Simulation summary

compound & symmetry & case & method & remark & E$_f$ [eV] \\
\hline
IrCa$_2$O$_4$ & Cmmm, No. 65 & neutral calcium vacancy defect (v$_{\mathrm{Ca}}$), 28 atoms per supercell, pure elements as reference & MS-B86bl & doubtful: it includes the strain energy of another functional's geometry & 5.6 \\
TlHSnF6 & P1 & neutral F vacancy (site 6 of 6), 36-atom cell, from the pure elements & optPBE-vdW & doubtful: it includes the strain energy of another functional's geometry & 3.8 \\
Ga5As3Sb2 & Cm & neutral Ga vacancy (next to 4 As), 30-atom cell, from the pure elements & HSE06 hybrid DFT & doubtful: it includes the strain energy of another functional's geometry & 4.0 \\
Zn$_3$Be$_2$Se$_5$ & R3m, No. 160 & neutral beryllium on the zinc site (Be$_{\mathrm{Zn}}$) (site 2 of 3), 40 atoms per supercell, pure elements as reference & r2SCAN meta-GGA & - & -0.2 \\
Al$_3$Ga$_3$As$_2$Sb$_4$ & Pm, No. 6 & neutral gallium on the antimony site (Ga$_{\mathrm{Sb}}$) (site 3 of 4), 24 atoms per supercell, pure elements as reference & optB88-vdW & doubtful: it includes the strain energy of another functional's geometry & 1.3 \\
Ga$_4$N$_3$P & Pmn2$_1$, No. 31 & neutral lithium interstitial (Li$_{\mathrm{i}}$), 32 atoms per supercell, pure elements as reference & N12 & doubtful: it includes the strain energy of another functional's geometry & 1.6 \\
In$_2$AgNi$_3$ & P$\bar{6}$m2, No. 187 & neutral silver on the nickel site (Ag$_{\mathrm{Ni}}$), 36 atoms per supercell, pure elements as reference & HSE06 hybrid DFT & doubtful: it includes the strain energy of another functional's geometry & 0.4 \\
Ga$_3$Zn$_4$AgSr$_2$ & P$\bar{4}$m2, No. 115 & neutral silver on the zinc site (Ag$_{\mathrm{Zn}}$) (site 3 of 3), 30 atoms per supercell, pure elements as reference & HSE06 hybrid DFT & doubtful: it includes the strain energy of another functional's geometry & 0.2 \\
NbSi$_4$C$_5$ & P3m1, No. 156 & neutral lithium interstitial (Li$_{\mathrm{i}}$), 70 atoms per supercell, pure elements as reference & DFT-LDA & doubtful: it includes the strain energy of another functional's geometry & 0.2 \\
ZrPtSSe3 & Pm & neutral S-on-Se antisite (site 3 of 3), 24-atom cell, from the pure elements & HSE06+D3(BJ) & doubtful: it includes the strain energy of another functional's geometry & -0.3 \\
Sn$_5$Ge$_4$Si$_7$ & Pm, No. 6 & neutral germanium vacancy defect (v$_{\mathrm{Ge}}$) (site 3 of 4), 32 atoms per supercell, pure elements as reference & MS1 & doubtful: it includes the strain energy of another functional's geometry & 0.7 \\
AlCo$_2$Mo & P4/mmm, No. 123 & neutral carbon interstitial (C$_{\mathrm{i}}$), 32 atoms per supercell, pure elements as reference & GGA-PBEsol & - & 0.4 \\
SnZnGe2O6 & R3 & neutral Sn vacancy, 40-atom cell, from the pure elements & MACE-MPA-0 (machine-learned potential) & - & -3.4 \\
Zn$_8$S$_3$Te$_5$ & Pm, No. 6 & neutral zinc vacancy defect (v$_{\mathrm{Zn}}$) (site 7 of 8), 32 atoms per supercell, pure elements as reference & HSE06 hybrid DFT & doubtful: it includes the strain energy of another functional's geometry & 3.1 \\
MgSr$_2$S$_3$ & P$\bar{3}$m1, No. 164 & neutral magnesium vacancy defect (v$_{\mathrm{Mg}}$), 24 atoms per supercell, pure elements as reference & PET-OMat-S (machine-learned potential) & - & 5.4 \\
In$_3$Ag$_4$Au$_5$ & Cm, No. 8 & neutral indium vacancy defect (v$_{\mathrm{In}}$) (next to 3 Ag, 3 Au and 6 In), 36 atoms per supercell, pure elements as reference & r²SCAN+SOC & doubtful: it includes the strain energy of another functional's geometry & 0.6 \\
NbTi$_3$N & Pm$\bar{3}$m, No. 221 & neutral niobium interstitial (Nb$_{\mathrm{i}}$), 35 atoms per supercell, pure elements as reference & MACE-MPA-0 (machine-learned potential) & - & 3.9 \\
AlIn$_7$ & Fm$\bar{3}$m, No. 225 & neutral aluminum vacancy defect (v$_{\mathrm{Al}}$), 32-atom cell, Al-rich growth conditions & WC & doubtful: it includes the strain energy of another functional's geometry & -0.2 \\
Mg3Pt4Zn & I4/mmm & neutral Mg-on-Zn antisite, 32-atom cell, from the pure elements & r²SCAN+SOC & doubtful: it includes the strain energy of another functional's geometry & -0.5 \\
InZr$_4$N & P2/m, No. 10 & neutral zirconium interstitial (Zr$_{\mathrm{i}}$), 24 atoms per supercell, pure elements as reference & r²SCAN+rVV10 & doubtful: it includes the strain energy of another functional's geometry & 4.8 \\
Si$_{15}$C & Cmm2, No. 35 & neutral copper interstitial (Cu$_{\mathrm{i}}$), 32-atom cell, Si-rich growth conditions & MS0 & doubtful: it includes the strain energy of another functional's geometry & 1.8 \\
AuMgKSe$_2$ & P2/c, No. 13 & neutral magnesium interstitial (Mg$_{\mathrm{i}}$), 30 atoms per supercell, pure elements as reference & vdW-DF2 & doubtful: it includes the strain energy of another functional's geometry & 0.3 \\
V2Cr2GaSe8 & Imm2 & neutral Cr vacancy, 26-atom cell, from the pure elements & GGA-PBEsol & - & 2.2 \\
CdHg2S3 & I-4m2 & neutral S interstitial, 30-atom cell, from the pure elements & HSE06 hybrid DFT & doubtful: it includes the strain energy of another functional's geometry & 1.5 \\